oxidation of the Ge–Si bond in Ge(SiH3)2(OH)-SiH3 (a cluster model of SiGe) by aqueous H2O2 in the presence of HF, 3 further explicit waters, etchant at 1 mol/L, its parts already together, multistep oxidation; r2SCAN-D4/SMD//B3LYP-D4 (remark: this method missed its lab check; the change with temperature is unreliable; ωB97M-V's barriers for Ge and SiGe are far above those from measured etch rates); log10 of the Eyring rate constant per bond (s⁻¹) at 80 °C and 1 M preassociated etchant: 1.7
the aqueous cleavage of the Si-Si bond of SiF3-Si(SiH3)2GeH3 (a cluster model of SiGe) by HF2⁻, 3 further explicit waters, etchant at 1 mol/L, associative path; LC-ωPBE-D3(BJ)/SMD//B3LYP-D4 (remark: this method missed its lab check; the change with temperature is unreliable); log10 of the reaction rate per bond in 1/s from the Eyring equation at 80 °C with 1 M etchant: 4.7